Compound; Symmetry; Theory; Remark; Net magnetic moment [μB/atom]
Mn3Ta3C; Fd-3m; PBEsol; -; 0.38
Ho2Ir6B; Fm-3m; r²SCAN; 4f moments left out; 0.00
CrMoTi2; F-43m; r²SCAN; -; 0.00
SrAg5Bi3; P-3; r²SCAN; -; 0.00
MoW2N6; I41/amd; r²SCAN; -; 0.00
Mo2ScN3; Cm; r²SCAN; -; 0.00
V4SiO9; Pc; r2SCAN+U; -; 0.00
In3Sr2N2; Immm; r²SCAN; -; 0.00
AlPO4; Cm; r²SCAN; -; 0.00
AlGaBN3; Pmm2; r²SCAN; -; 0.00
Ge3Se7; P1; r2SCAN+rVV10; -; 0.00
Mn6VNb2; P1; r²SCAN; -; 0.00
WAlSr3N5; P21; r²SCAN; -; 0.00
In3C; P-3; r²SCAN; -; 0.00
Co2FeMn; Pmm2; OFR2; -; 0.00
SnAlGaMgAs4; I-4; r2SCAN+rVV10; -; 0.00
BiFe; P4/nmm; r2SCAN+rVV10; -; 0.00
CoCrHoSi2; P4/nmm; r²SCAN; 4f moments left out; 0.00
YBa3N3; Cmc21; r2SCAN+rVV10; -; 0.00
TiZrO3; Cc; r2SCAN+U; the magnetic order is undecided; 0.10
LaSi3As5; P1; r2SCAN+rVV10; -; 0.00
Ir2Si3; C2/c; r²SCAN; -; 0.00
MoMn3As3; C2/m; r2SCAN+rVV10; the magnetic order is undecided; 1.11
SnAl2ZnO5; Pca21; r2SCAN+rVV10; -; 0.00